Formula & Case & Theory & Remark & Bader effective charge of chlorine in the ground state [e] & net Bader charge of the core-ionized chlorine atom, core-hole charge included [e] & Core-hole-induced increase in the adsorbate's Bader electron count (overestimates CT) & Initial-state Cl 2p3/2 CLS range over like atoms (max − min) [eV] \\
\hline
a-SiO$_2$ with OH coverage of 4.1 nm⁻² & Cl atom (bonded to B; accepting an H bond from O; one of 3 alike) of intact adsorbed BCl3, surface concentration Γ = 0.69 nm⁻² & r2SCAN on r2SCAN+rVV10 geometries & one small patch, and a learned potential made the glass; the surface is metastable, as it has a lower form & -0.71 & 0.05 & 0.10 & 0.30 \\